Crystal	System	Functional	Remark	Result
dissociation of Co(CO)4* into Co(CO)3* and CO* on the Si-terminated CoSi2(111) slab precovered by CH3 at 5.4 per nm²	1.12 nm² cell	optB88-vdW//rev-vdW-DF2	the same calculation in rev-vdW-DF2 missed its lab check on clean surfaces' barriers; the surface itself rearranges; only an estimate, as no saddle converged	barrier height from the adsorbed reactant to the transition state 0.40 eV
surface reaction Ir(acac)3(ads) → Ir(acac)2(ads) + acac(ads) on Ir(211) at an initial Al coverage of 4.4 nm⁻²	1.82 nm² cell, acac: acetylacetonate	optB88-vdW//rev-vdW-DF2	the same calculation in rev-vdW-DF2 missed its lab check on clean surfaces' barriers; DFT didn't follow the whole path	barrier height from the adsorbed reactant to the transition state 0.88 eV; apparent activation energy relative to the gas-phase reactant -2.15 eV
reaction AlH3(N(CH3)3)* → AlH3* + N(CH3)3* on Al-terminated Al3Ta(110) precovered with 7.2 Br per nm²	1.4 nm² cell	rev-vdW-DF2	this method missed its lab check on clean surfaces' barriers; the surface itself rearranges; the layer has a lower arrangement that the search missed; may include a further rebuilding of the surface; the saddle is mainly another motion than the bond's breaking	barrier height from the adsorbed reactant to the transition state 0.68 eV
reaction Ru(Me-amd)2(CO)2* → Ru(Me-amd)(CO)2* + Me-amd* on Ru(0001) precovered with 1.3 Me-amd per nm²	1.59 nm² cell, Me-amd: N,N'-dimethylacetamidinate	r²SCAN+rVV10//rev-vdW-DF2	the same calculation in rev-vdW-DF2 missed its lab check on clean surfaces' barriers; the search may have missed a lower arrangement of the layer	barrier height from the adsorbed reactant to the transition state 0.41 eV; apparent activation energy relative to the gas-phase reactant -4.56 eV
Rh(CH2CHCH2)2(CH2CHCH)(a) → Rh(CH2CHCH2)2(a) + CH2CHCH(a) on the rhodium (100) surface	-	r²SCAN+rVV10//rev-vdW-DF2	the same calculation in rev-vdW-DF2 missed its lab check; a bond is so stretched that an adsorbate may be little more than its pieces; the path may not begin at the reactant's pose	barrier height from the adsorbed reactant to the transition state 0.18 eV
reaction Mo(CH2CHCH2)Cp(CO)2* → Mo(CH2CHCH2)(CO)2* + (Cp)* on Mo(110) precovered with 11.4 O per nm²	1.75 nm² cell	RPBE//rev-vdW-DF2	the layer rearranges into a higher form than its reference, and a lower one may exist; the layer has a lower arrangement that the search missed; a lower path may have been missed; only an estimate, as no saddle converged; DFT didn't follow the whole path; the reactant is unbound in this method, so this means little	barrier height from the adsorbed reactant to the transition state 2.85 eV
surface step Al(N(CH3)2)2(a) → Al(N(CH3)2)(a) + N(CH3)2(a) over the Al-terminated (100) surface of NiAl	-	r²SCAN+rVV10//rev-vdW-DF2	the same calculation in rev-vdW-DF2 missed its lab check	barrier height from the adsorbed reactant to the transition state 0.98 eV
reaction AlH3(N(CH3)3)* → AlH2(N(CH3)3)* + H* on Al-terminated θ-CuAl2(001) precovered with 21.9 Cu per nm²	1.46 nm² cell	RPBE//rev-vdW-DF2	the surface itself rearranges; the layer rearranges into a lower form than its reference; an adsorbed state may be short-lived; it may split as it lands; the layer has a lower arrangement that the search missed; counts from the reactant's rearranged layer; the layer is metastable	barrier height from the adsorbed reactant to the transition state 0.09 eV